{"formula": "amorphous SiO2 with 4.1 OH/nm²", "case": "reaction O-H* + Ru(acac)2(CO)2 → O-Ru(acac)(CO)2* + Hacac (Ru(acac)2(CO)2 = bis(acetylacetonato)dicarbonylruthenium) at a full inhibitor layer of (dimethylamino)trimethylsilane (bound by SiMe3(NMe2) + H* → SiC3H9* + C2H7N; 2.8 per nm²), 1.45 nm² cell, gas at 10 Pa", "xc": "transition-state theory on HSE06-D3(BJ)//r²SCAN+rVV10", "remark": "not checked against measurements; from a constrained structure, not a true saddle; one patch of a glass that a learned potential made; the slab has a lower form; with estimated vibrations", "log10 k_fwd (k_fwd in s⁻¹, adsorbed reactant) at 250 °C": -29.8}